Calculated properties

Q: What does HSE06 hybrid DFT give for H on the O site in Pb2ZrTiO6 (R3m) (at the 9b lattice site, whose 1 titanium and 1 zirconium neighbours lie at a mean distance of 2.05 Å) (remark: this method missed its lab check on levels)?
A: The E_ZPL (hole capture, initial charge 0) is 3.06 eV, the Franck–Condon shift for hole capture at charge 0 is 1.03 eV, the avg. phonon energy (h⁺ capture at q = 0) is 79 meV, the classical hole capture barrier (q = 0) is 1.01 eV, the luminescence peak if a centre of charge 0 captures a hole radiatively is 2.03 eV and the spectral width of the emission at T = 300 K (h⁺ capture, initial q = 0) is 0.70 eV.

Q: What does r2SCAN meta-GGA give for the Σ17 (223)/[1-10] symmetric tilt GB in B1-ZrN (remark: not checked against measurements; the cut leaves faces that lie above the crystal's plain ones)?
A: The work of separation per unit area is 3.54 J m-2.

Q: What does ωB97M-V/SMD//B3LYP-D4 give for the aqueous cleavage of the Si-O bond of SiF3-OB(OH)3⁻ (a cluster model of borosilicate glass) by water (helped by H3PO4) (3 further explicit waters, etchant at 1 mol/L, associative path) (remark: this method missed its lab check)?
A: The Gibbs free energy of association of the separated reactants into the reactant complex at 25 °C is 0.6 kJ mol⁻¹, the G_rel of the 1st TS (forming Si–O bond, 25 °C, zero at separated reactants) is 20.4 kJ mol⁻¹, the ΔG(INT1, adduct) at 25 °C relative to separated reactants is 9.0 kJ mol⁻¹, the Gibbs energy ΔG of transition state 2 (transfer of hydrogen) relative to the infinitely separated reactants at 25 °C is 24.6 kJ mol⁻¹, the ΔG(separated reactants → adduct Int2) at 25 °C is -2.7 kJ mol⁻¹ and the Gibbs free energy of TS3 (H transfer) relative to the separated reactants at 25 °C is 9.4 kJ mol⁻¹.

Task: estimate the r2SCAN+rVV10 result for a single Ir atom adsorbed on bare Ge(100) in the p(2×2) asymmetric-dimer reconstruction (remark: a lower site may have been missed).
Answer: nearest Ge neighbor distance in the transition-state geometry of the most favorable hop 2.25 angstrom, adatom z coordinate at the saddle point of the easiest hop, with the clean surface's topmost atom at z = 0 0.40 angstrom, q_Bader(TS), lowest-barrier hop -0.61 e and adatom local spin magnetic moment, magnitude, by Hirshfeld analysis at the saddle of the minimum-barrier hop 0.46 μ_B

Task: estimate the ωB97M-V/SMD//B3LYP-D4 result for Ge–Si bond oxidation in GeH3-SiH3 (SiGe model cluster) by aqueous HO2⁻ (microsolvated by 3 additional H2O, c(etchant) = 1 mol/L, oxidation in multiple steps) (remark: this method missed its lab check; ωB97M-V's barriers for Ge and SiGe are far above those from measured etch rates).
Answer: effective activation Gibbs energy at 25 °C (maximum rise above the lowest preceding minimum, reactants included) 47.2 kJ mol⁻¹, log10 of the pseudo-first-order Eyring rate constant per bond in s⁻¹ at 25 °C and 1 mol/L etchant 4.5 and log_10 of the second-order transition-state theory rate constant per bond in M⁻¹ s⁻¹ (25 °C, dilute limit) 4.5

Q: What does rev-vdW-DF2 give for the reaction SiCl3N(C(CH3)(NCH3))(CH3)* → SiCl2N(C(CH3)(NCH3))(CH3)* + Cl* on Ni/Si-terminated NiSi(111)?
A: The Si-Cl bond length in the transition state (breaking bond) is 2.15 angstrom, the absolute value of the transition-state imaginary frequency, frozen slab is 99 cm^-1, the net adsorbate charge at the transition state from Bader analysis is -0.52 e and the ΔE_ZPE‡ for the forward reaction is -0.02 eV.

Task: estimate the GGA-PBEsol result for titanium-doped tetragonal-phase ZrO2 (P42/nmc), doping level 6.25% of cation sites (epitaxially strained to the (001) plane of the polar phase at -2% biaxial strain, in its own lowest-energy orientation, single Zr30Ti2O64 SQS) (remark: not checked against measurements).
Answer: computed E_gap (counting any defect levels) 3.48 eV

Task: estimate the HSE06 hybrid DFT result for N on the O site adjacent to Si on the In site in c-In2O3 (charge +1, spin 1/2, on the In site with 6 O at a mean 2.19 Å, about C1 symmetry, nucleus: In with 5 O at 2.13 to 2.40 Å and 1 N at 2.14 Å, 2.14 Å from the atom with the most spin) (remark: this charge is never the stable one).
Answer: e²Qq/h of ¹¹⁵In -168 MHz, EFG asymmetry parameter η 0.51, spin-up minus spin-down electron count in the atom's Voronoi cell -0.004 electrons, net s-electron spin within the atom's projector augmented-wave sphere -0.008 electrons, integrated p spin density inside the atomic PAW sphere -0.006 electrons and atomic d spin population ρ_d (PAW sphere) 0.003 electrons

Q: What does HSE06 hybrid DFT give for Ge on the Mo site in 2H-MoSe2?
A: The E(0/−) - E_VBM is 0.44 eV, the E_CBM - E(0/−) is 0.97 eV, the E(−/2−) - E_VBM is 0.96 eV and the E_CBM - E(−/2−) is 0.45 eV.

Q: What does DFT-LDA give for the rutile phase of TiO2 (coherent (001) epilayer on RuO2, P42/mnm symmetry, axes referred to the ideal rutile cell, a ≤ b) (remark: the same calculation in r2SCAN+rVV10 missed its lab check; r2SCAN+rVV10 missed a lab check of how strain shifts anatase's soft mode; undoped rutile TiO2 comes out much too soft)?
A: The soft-mode frequency along the a axis is 151 cm^-1, the soft-mode frequency along the b axis is 151 cm^-1, the soft-mode frequency (E ∥ c) is 159 cm^-1, the soft-mode share of the a-axis lattice permittivity is 0.94, the fractional soft-mode contribution to ε_ion along b is 0.94 and the relative weight of the soft mode in the phonon part of the permittivity (E ∥ c) is 1.

Q: What does harmonic transition-state theory on optB88-vdW//rev-vdW-DF2 give for the reaction Ru(dmpd)* → Ru(CH3C(CH)CHC(CH2)CH3)* + H* on Ru(10-15) (dmpd: 2,4-dimethylpentadienyl) (remark: the same calculation in rev-vdW-DF2 missed its lab check on barriers)?
A: The log10 of the rate constant of the forward reaction in s⁻¹ at 200 °C is 4.0, the log10 of the rate constant of the forward reaction in s⁻¹ at 300 °C is 5.6, the log10 of the rate constant of the forward reaction in s⁻¹ at 400 °C is 6.7 and the log10 of the backward rate constant in site⁻¹ s⁻¹ at 300 °C and unit coverages is 1.5.

Q: What does rev-vdW-DF2 on r2SCAN+rVV10 geometries give for the reaction Si-N + H2 → Si-H + H-N of one molecule with one Si-N bond in amorphous Si3N4 (at one 1.66 Å bond picked for a low transition state and for a low product, with the attacked Si bonded to 4 N, and the leaving N to 2 Si at an angle of 113° to the bond) (remark: barely checked against measurements; a learned potential made the glass; probably about 0.2 eV too low, to judge by coupled cluster on molecules; the attacked bond doesn't fully break)?
A: The ΔE‡ (relative to the separated gas molecule and glass) is 1.77 eV and the barrier height from the molecule's lowest-energy configuration adjacent to the bond is 0.17 eV.